When a vanadium-for-Si substitution (site 1 of 3) in Fe11Si5 (Pm-3m, cubic) (20% V substitution) is calculated with DFT-PBEsol, the density of states within about 0.4 eV of the Fermi level is 0.783 states/eV per atom, the spin polarisation near the Fermi level is 34.21 %, the net spin moment of the cell is 12.98 μB and the largest spin moment on one atom is 2.552 μB.

When a neutral Rh-on-Ru antisite defect (site 11 of 11) in RhRu15 (Amm2, orthorhombic) (calculated in a cell of 48 atoms) is calculated with optB88-vdW, the density of states within about 0.4 eV of the Fermi level is 0.848 states/eV per atom.

When AsSc4Te4 (C2/m, monoclinic) is calculated with r2SCAN+SOC, the density of states within about 0.4 eV of the Fermi level is 0.351 states/eV per atom.

We ran DFT-PBEsol on an In-for-Ga substitution in Cu2GaMn (P4/mmm, tetragonal) (1/8 substitution) and found that its density of states within about 0.4 eV of the Fermi level is 0.443 states/eV per atom, its net spin moment of the cell is 0.013 μB and its largest spin moment on one atom is 2.908 μB.

When a Sn-for-Zn substitution (next to 8 Mg and 4 Zn) in ordered Mg0.625Zn0.375 (C2/m, monoclinic) (1/12 substitution) is calculated with DFT-PBEsol, the density of states within about 0.4 eV of the Fermi level is 0.345 states/eV per atom.

We ran hybrid DFT (HSE06) on a neutral missing Ni atom (next to 1 Co, 7 Cu and 4 Ni) in CoCu5Ni2 (Pm, monoclinic) (calculated in a cell of 32 atoms) and found that its density of states within about 0.4 eV of the Fermi level is 0.252 states/eV per atom, its spin polarisation near the Fermi level is -15.26 %, its net spin moment of the cell is 13.87 μB and its largest spin moment on one atom is 2.226 μB.

We ran DFT-PBEsol on neutral C in an interstitial position in Ga4Pt6Sr (P-6m2, hexagonal) (calculated in a cell of 33 atoms) and found that its density of states within about 0.4 eV of the Fermi level is 0.374 states/eV per atom.

When a neutral H interstitial in CrAl (P4/nmm) (32-atom cell) is calculated with DFT (r2SCAN), the density of states within about 0.4 eV of the Fermi level is 0.456 states/eV per atom.

We ran DFT-PBEsol on Ag substituting for Rh (11-fold site) in ZrRh5Si (P4/mmm) (1 in 20) and found that its density of states within about 0.4 eV of the Fermi level is 0.842 states/eV per atom.

When BiInNi (F-43m, cubic) is calculated with DFT (r2SCAN), the density of states within about 0.4 eV of the Fermi level is 0.427 states/eV per atom.

When Al8Pd4Sr (C2/m, monoclinic) is calculated with DFT-PBEsol, the density of states within about 0.4 eV of the Fermi level is 0.294 states/eV per atom.

When InRu3Zr2 (P4/mmm, tetragonal) is calculated with optB88-vdW, the density of states within about 0.4 eV of the Fermi level is 0.419 states/eV per atom.